DFT results

Ga2AlN2P [Imm2] was studied in HSE, where its computed lowest direct band-gap energy E_dir equals 1.270 eV.
Within TASK, PdS2Br6 [P-1] is found to have a computed bandgap energy of 1.48 eV.